Compound  Space group  System  Functional  Remark  Density of states within about 0.2 eV of the Fermi level [states/eV per atom]
Ir2PtNiAl4  P4mm  (110) surface, 4.2 Å film  r2SCAN+rVV10  -  0.528
RuV₃  Cmcm  -  LDA (VWN)  -  0.575
Pd4Cu3Ga2  -  (10-10) film, about 7 Å thick (on the ordered crystal's own axes), with Ag for the outermost Cu  HISS  -  0.294
GeSeTe  Pmm2  2D sheet, 1L  LDA  doubtful  0.530